compound; symmetry; theory; absorption of a small sphere in water (400 to 700 nm) [μm²/μm³]; absorption of a small sphere in water (700 to 1350 nm) [μm²/μm³]
CaPd2Al3; Cmcm; r2SCAN; 20; 6.8
Cu2Pd5Hf; I4/mmm, No. 139; r2SCAN; 12; 3.2
CaGa2Bi2; R-3m; r2SCAN+rVV10; 8.4; 2.1
Cu4PtSc; F-43m, No. 216; r2SCAN; 15; 7.6
CoFe3; I4/mmm, No. 139; r2SCAN; 15; 5.6
Au2La3Ge4; C2/m, No. 12; r2SCAN; 15; 5.5
InAgPdTi; F-43m, No. 216; r2SCAN; 12; 6.7
Bi8Te3; R-3m, No. 166; r2SCAN+rVV10; 6.9; 2.3
molybdenum triboride (MoB3); R-3m, No. 166; r2SCAN; 7.5; 4.5
Cu4PdCa; F-43m, No. 216; r2SCAN; 20; 3.8
La2YRu; Pnma; r2SCAN; 14; 5.0
Y8BTe4Se3; R-3m; r2SCAN+rVV10; 20; 12
Ir2RhHf3; P4/mmm, No. 123; r2SCAN; 19; 5.1
Y8Bi3AsTe4; R-3m; r2SCAN+rVV10; 11; 15
ZnAuScY; F-43m, No. 216; r2SCAN; 21; 9.5
Al3Nd2Ge4; Cmce, No. 64; r2SCAN; 9.4; 3.1
In5NiSr; P4/mmm, No. 123; r2SCAN; 13; 3.4
In2Zn15Sc2; R-3m, No. 166; r2SCAN; 7.3; 3.4
CoMnTi4; P4/mmm, No. 123; r2SCAN; 13; 4.8
RuNi3Sc2; R-3m, No. 166; r2SCAN; 14; 3.6
InNi2Ca2; Cmmm, No. 65; r2SCAN; 21; 6.8
Bi2Ag; C2/m, No. 12; r2SCAN+rVV10; 17; 3.3
Ga6RuMg2; P-3m1, No. 164; r2SCAN; 11; 3.8
Ga3ZnZr2; R-3m, No. 166; r2SCAN; 9.9; 4.1